Calculated properties

At the RPBE//r2SCAN+rVV10 level, the etch step (*O)2SiF(OH) + HF(g) + H2O(g) → (*O)SiF2(OH) + *OH + H2O(g) (HF breaking the Si-O back bond, with H2O as the proton's relay) on α-quartz SiO2(0001) with 9.7 geminal silanols per nm² (1.44 nm² cell) (remark: not checked against measurements) shows an E_ads of both molecules together before reaction (negative if bound) of -0.43 eV, a reaction energy ΔE = E(separated products) − E(separated reactants) of 0.71 eV, a minimum ΔE_rxn over the sites sampled (separated reactants → separated products) of -0.04 eV and an energy of the adsorbed products relative to the separated reactants, before desorption of 0.57 eV.
At the BEEF-vdW on rev-vdW-DF2 geometries level, an ordered monolayer of the phosphonic acid C4H11O3P (R-PO(OH)2 → RPO3H* + H*, R = butyl, H* on a surface anion) on bare monoclinic HfO2(-111) (remark: not checked against measurements; a small difference, which magnifies errors; at one density or more, a proton has passed between the heads, so the equation gives their average form; at one density or more, protons moved, so the layer isn't quite the equation's product) shows a differential reaction energy per molecule from 2.29 to 4.58 molecules/nm² (negative = favorable) of -1.4 eV.
According to r2SCAN-D4//ωB97X-D3(BJ), dissociative electron attachment to gas-phase SiHF2Br yielding Br⁻ and SiHF2 (remark: not checked against measurements) has an E_th (thermochemical, 0 K) of 0.84 eV.
According to transition-state theory on rev-vdW-DF2//r2SCAN+rVV10, the etch step *PtO + *O → PtO2(g) (the Pt is an adatom, and takes O from the terrace) on Pt(111) with a terrace O coverage of 0.9 nm⁻² (periodic surface cell, 1.07 nm² in area) (remark: not checked against measurements; its electronic state is in doubt; the products lie above the transition state) has a log10[k(25 °C)/s⁻¹] for crossing the barrier of 2.1, a log10[k(250 °C)/s⁻¹] for crossing the barrier of 7.0 and a log10[k(600 °C)/s⁻¹] for crossing the barrier of 9.6.
According to r2SCAN+rVV10, the (11-20)-plane 180° domain wall of wz-Zn0.500Mg0.500O (inversion domain boundary of armchair type, one random atomic arrangement on 240 sites, no configurational averaging) (remark: not checked against measurements) has a domain wall energy per unit area of 187 mJ/m² and an average barrier to domain-wall displacement by one step with the wall constrained to stay planar of 121 mJ/m².
At the r2SCAN level, an In atom (bonded to 5 O at 2.02 to 2.25 Å) in amorphous In-Ga-Zn-O (In:Ga:Zn = 5:1:3) (no defects, quench #2) (remark: such values missed their lab check, which had only other elements; a learned potential made the glass; the sign means little, as η is near 1) shows a ¹¹⁵In C_Q of 194 MHz and an electric field gradient asymmetry parameter of 0.90.
According to harmonic transition-state theory on r2SCAN+rVV10//rev-vdW-DF2, adsorbed SiF + adsorbed H → adsorbed HF + adsorbed Si over Ir(111) (remark: the same calculation in rev-vdW-DF2 missed its lab check on barriers) has a log10 k_fwd (s⁻¹ per site, unit coverages) at 200 °C of -13.7, a log10 k_fwd (s⁻¹ per site, unit coverages) at 300 °C of -9.0, a log10 k_fwd (s⁻¹ per site, unit coverages) at 400 °C of -5.7 and a log10 of the reverse rate constant in s⁻¹ at 300 °C, per site at unit coverages of 9.9.
At the r2SCAN+rVV10//rev-vdW-DF2 level, release of N,N'-dimethylacetamidinate from adsorbed Al(Me-amd)Cl2 as Me-amd*, leaving AlCl2*, on Al/Rh-terminated RhAl(110) (Me-amd: N,N'-dimethylacetamidinate) (remark: the same calculation in rev-vdW-DF2 missed its lab check; the top lies below the separated reactants or products) shows an intrinsic activation energy of the surface step, from the adsorbed reactant of 0.24 eV and an energy of the activated complex relative to the reactant in the gas phase of -1.83 eV.